formula, case, method, remark, result
the reaction Rh(CH2CHCHCH2)(Cp)* → Rh(Cp)* + CH2CHCHCH2* on Rh(211) precovered with 7.9 O per nm², 1.78 nm² cell, rev-vdW-DF2, "this method missed its lab check on clean surfaces' barriers; the surface itself rearranges; the layer rearranges into a higher form than its reference, and a lower one may exist; only an estimate, as no saddle converged", "forward barrier Ea,fwd, referenced to the adsorbed reactant 0.51 eV; ETS − E(gas-phase reactant) -1.43 eV"
H2O* → OH* + H* on Mo(321) already carrying 9.0 × 10¹⁴ CO/cm², in-plane cell area 1.11 nm², r²SCAN+rVV10//rev-vdW-DF2, "the same calculation in rev-vdW-DF2 missed its lab check on clean surfaces' barriers; the layer rearranges into a higher form than its reference, and a lower one may exist; the layer has a lower arrangement that the search missed; the search may have missed a lower arrangement of the layer", "forward barrier Ea,fwd, referenced to the adsorbed reactant 1.12 eV"